First-principles data

gas-phase proton-transfer reaction MoCl2F4 + HCl → MoCl3F3 + HF by CCSD(T)//ωB97X-D3(BJ) (remark: the same calculation in ωB97M-V missed its lab check on transition metals' reaction enthalpies) → ΔH of reaction at 298 K 16.0 kJ/mol
bimolecular gas-phase abstraction step NH2 + RhH(CO)4 → NH3 + Rh(CO)4 by PW6B95-D3(BJ)//ωB97X-D3(BJ) (remark: the same calculation in ωB97M-V missed its lab check on transition metals' reaction enthalpies) → ΔH of reaction at 298 K -171.4 kJ/mol
vapor-phase conversion of MoBr4 into Mo(C2H5)Br4I via CH3CH2I oxidative addition by PW6B95-D3(BJ)//ωB97X-D3(BJ) (remark: the same calculation in ωB97M-V missed its lab check on transition metals' reaction enthalpies) → ΔH of reaction at 298 K 102.8 kJ/mol
the gas-phase ligand exchange W(CH3)3Cl3 + Al(CH3)3 → W(CH3)4Cl2 + Al(CH3)2Cl by PBE0-D3(BJ)//ωB97X-D3(BJ) (remark: not checked against measurements) → ΔH of reaction at 298 K -56.9 kJ/mol